Calculated properties

When the yttrium iron silicide Y3Fe4Si4 (I-42m) is calculated with r2SCAN, the lattice constant a is 7.077 Å and the lattice constant c is 7.076 Å.

When neutral antisite Si on the C sublattice (Si(C)) in C2 Sb1 Si1 Ti4 (P-6m2) (32-atom cell, μ_i = μ_i(pure element)) is calculated with PET-OMAD-S (machine-learned potential), the formation energy is 3.10 eV.

When the (101) face of manganese cobalt gallium carbide Mn2Co4Ga2C (I4/mmm) (8.4-Å-thick slab) is calculated with PET-OMat-S (machine-learned potential), the surface energy is 1.78 J/m2.

We ran SevenNet-0 (machine-learned potential) on intermetallic NbW4Mo (Cmm2) and found that its volume is 16.6 Å³/atom.

When Sc4TiAl3 (P4/mmm) is calculated with rev-vdW-DF2, the density of states within about 0.4 eV of the Fermi level is 0.789 states/eV per atom, the spin polarisation near the Fermi level is 7.06 % and the largest spin moment on one atom is 1.525 μB.

We ran HSE06 on the (110) surface of Zr2Ni2In (Cmmm) (3.8 Å film) and found that its work function is 3.55 eV.

We ran r2SCAN on Sb-site Ge (Ge(Sb)) in zirconium ruthenium antimonide Zr5RuSb3 (P6_3/mcm) (substituted fraction x = 1/12) and found that its density of states within about 0.4 eV of the Fermi level is 0.653 states/eV per atom.

We ran r2SCAN on intermetallic SrMgAgZn(11-20) (R3m) (7.0-Å-thick slab) and found that its mean distance to the nearest neighbour is 2.848 Å, its distance between the film's outermost nuclei is 4.781 Å and its shortest distance between two atoms is 2.658 Å.

When C1 Ge2 La2 Mn2(010) (C2/m) (8.2-Å-thick slab) is calculated with PBEsol, the mean distance to the nearest neighbour is 2.204 Å, the distance between the film's outermost nuclei is 6.029 Å and the shortest distance between two atoms is 1.806 Å.

We ran HSE12+SOC on a film with its surfaces parallel to the (100) planes of strontium gold phosphide SrAuP (~8 Å thick, indexed on the ordered crystal's axes, outermost Au replaced by Ag) (remark: doubtful: so small a gap may close between the k-points) and found that its calculated band gap is 0.08 eV.

When intermetallic Ti2TaCo3(001) (Imma) (5.9-Å-thick slab) is calculated with PBEsol, the density of states within about 0.2 eV of the Fermi level is 0.993 states/eV per atom.

When an ultrathin sheet of C1 Sb2 Ta2 (R-3m) (thickness of 3 layers) is calculated with r²SCAN+rVV10 (remark: doubtful), the work function is 4.54 eV.

When a neutral Mg vacancy (V(Mg)) (site 2 of 3) in intermetallic Mg9LaY2 (C2/m) (36-atom cell, μ_i = μ_i(pure element)) is calculated with HSE06 (remark: doubtful: it includes the strain energy of another functional's geometry), the formation energy is 0.92 eV.

We ran r2SCAN on Se-site As (As(Se)) in ordered CaSe0.5Te0.5 (P4/mmm) (with 10% arsenic) and found that its lattice constant a is 4.370 Å, its lattice constant c is 6.187 Å, its mean distance from the doped site to its 6 nearest neighbours is 3.132 Å and its change in volume per atom is 0.342 %.

We ran HSE06 on Ag-site Cu (Cu(Ag)) (5-fold site) in Ag2 O7 S2 (P-1) (substituted fraction x = 1/8) and found that its calculated widest gap near the Fermi level is 3.511 eV and its calculated gap between filled and empty levels is 3.511 eV.

We ran r2SCAN on Ga6AlInAs6Sb2 (Pm) and found that its onset of strong absorption (10 per μm) is 2.007 eV, its reflectance at 589 nm is 39.48 %, its refractive index at 589 nm is 4.278, its extinction coefficient at 589 nm is 0.645, its refractive index at 193 nm is 1.154 and its extinction coefficient at 193 nm is 2.593.